First-principles data

- orthorhombic perovskite calcium zirconium trioxide, V_{O}^{0}: r²SCAN total magnetic moment difference (cell with one vacancy minus perfect cell) 0.00 μ_B